Formula & Space group & Case & Theory & Remark & Result \\
\hline
CaY2Ru & - & (110) film, about 10 Å thick (on the ordered crystal's own axes), with Sr for the outermost Ca & HSE & - & calculated band-gap energy 0.00 eV \\
sodium hexafluorotitanate (Na$_2$TiF$_6$) & P$\bar{3}$1m, trigonal & neutral V$_{\mathrm{F}}$ center, 27 atoms/cell & r2SCAN+D3(BJ)-ATM & - & total spin magnetic moment of the cell 1 μB; largest on-site spin moment 0.559 μB \\
Au2AgSn & P4/mmm & neutral Au-on-Ag antisite, 32-atom cell & r²SCAN & - & mean radial displacement of the defect's first coordination shell (positive outward) 0.006 Å; largest host-atom relaxation distance 0.032 Å \\
chalcopyrite ZnSnAs2 & I-42d & Te substituting for Zn, 1 in 8 & GGA-PBEsol & doubtful & ΔE$_{sub}$ 2.88 eV \\
W$_5$As$_4$ & I4/m, tetragonal & - & rev-vdW-DF2 & - & electronic density of states near the Fermi level (within about 0.2 eV) 0.402 states/eV per atom \\
Mg4Pt4ZnIn3 & P-43m & - & SevenNet-l3i5 (machine-learned potential) & - & heat of formation -0.58 eV/atom \\
(100)-oriented HfTi$_4$MoN$_6$ surface & C2/m, monoclinic & film 9.1 angstroms in thickness & r2SCAN+rVV10 & - & electronic density of states near the Fermi level (within about 0.2 eV) 0.348 states/eV per atom \\
LaYSi$_2$O$_7$ & C2, monoclinic & - & GGA-PBEsol & doubtful: the cell and its end members may not have kept one structure & mixing energy relative to Y$_2$Si$_2$O$_7$ and La$_2$Si$_2$O$_7$ in the C2/m structure -2.593 meV atom⁻¹ \\